First-principles data

With r2SCAN on r2SCAN+rVV10 geometries, we obtain for the adsorbed product of the step CoCp(CO)2 → Co(C5H5)(CO)* + CO* on bare Cu(110) (coverage 0.93 per nm²) (remark: the product may have lower forms) a work function with the adsorbate of 4.08 eV.

Calculations on the adsorbed product of the step WCl5 → WCl4* + Cl* on bare TiN (100) substrate (θ = 0.86 nm⁻²) with r2SCAN on r2SCAN+rVV10 geometries (remark: may be in another magnetic state; the product may have lower forms) yield a work function with the adsorbate of 4.42 eV.